Computed values

1. Al_i in amorphous As₂Se₃, charge state +1, ground-state site in each structural model, averaged over models: DFT-r2SCAN (remark: a learned potential made the glass; the guest binds to a flaw of the glass in some cells) net Bader charge of Al 2.20 e, spin moment of the whole cell (N↑ − N↓) 0.0 μB
2. clean Cu₂O(111) slab, Al atom (in CH3Al; bonded to C, and to 3 O of the surface) of reacted AlMe3 (split into CH3Al (on O), CH3 (on O) and CH3CuO (with CuO from the slab, with no bond to the surface)), surface concentration Γ = 0.81 nm⁻²: r2SCAN on r2SCAN+rVV10 geometries (remark: another termination may be more stable; the surface is metastable, as it has a lower form; includes a rearrangement of the slab; other products may be lower) ground-state Bader charge of Al 2.41 e, q_Bader(Al) with the core hole (hole charge included) 2.73 e, core-hole-induced increase in the adsorbate's Bader electron count (overestimates CT) 0.28
3. Ta₄N₃ [I4/mmm, no. 139], diffusion of interstitial Al, ordered-vacancy NaCl-type structure: DFT-r2SCAN QTAIM charge of Al in the ground-state configuration 0.86 e, Al magnetic moment in the lowest-energy configuration 0 μB, defect relaxation volume in the ground state 14.3 Å³, closest Al-Ta contact in the lowest-energy structure 2.35 Å
4. alpha-Al2O3 [R-3c], Hf on Al's site next to a vacancy of O, charge -3: DFT-r2SCAN net Bader charge of one aluminum atom located 1.8 Å from the centre of the defect 1.52 e, net Bader charge of one aluminum atom located 2.1 Å from the centre of the defect 1.55 e, net Bader charge of one aluminum atom located 2.2 Å from the centre of the defect 1.71 e, net Bader charge of one oxygen atom located 2.3 Å from the centre of the defect -1.61 e, ⟨q_Bader⟩ over 2 O atoms at 2.4 Å from the defect centre -1.61 e, net Bader charge of one oxygen atom located 2.5 Å from the centre of the defect -1.64 e